First-principles data

Calculations on a Hg dopant on a Ge site (Hg_Ge) in rutile GeO2 [P4_2/mnm, No. 136] (charge -1, spin 1/2, about D2h symmetry, nucleus: O with 2 Ge at 1.78 Å and 1 Hg at 2.15 Å, 2.15 Å from the atom with the most spin, mean of 2 alike) with DD-PBE0 on HSE06 geometries yield an isotropic ¹⁷O hyperfine coupling a of 14.5 MHz, an axial ¹⁷O hyperfine coupling b (A∥ = a + 2b) of 0.48 MHz, a quadrupole coupling eQVzz/h of ¹⁷O of 6.77 MHz and a net spin on the atom (in its Voronoi cell) of -0.009 electrons.

Calculations on the saddle point on the gas-phase oxygen-transfer path from Ir(CH2CHCH2)(CO)2 + N2O to IrO(CH2CHCH2)(CO)2 + N2 (spin multiplicity 1, reaction step 1/2) with ωB97X-D3(BJ) yield a magnitude of the imaginary frequency of 716 cm-1, a Ir-N distance (additional bond between the two reactants) of 3.87 Å, a Ir-N Mayer bond order (additional bond between the two reactants) of 0.13 and a total Hirshfeld charge on the first reactant's atoms of 0.21 e.